Simulation summary

PBEsol gives Si: the Si(001) surface with 2 Br and 2 Si added, structure 56336d an energy change from the start of -0.31 eV.
PBEsol gives SiO2: α-quartz with 1 O and 1 P added, and 1 Si removed, in charge state +1, structure 92e54c an energy change from the start of -0.22 eV.
PBEsol gives HfO2: monoclinic HfO2 with 1 Ag, 2 N and 1 H added, and 3 O removed, structure 01d19d an energy change from the start of -0.57 eV.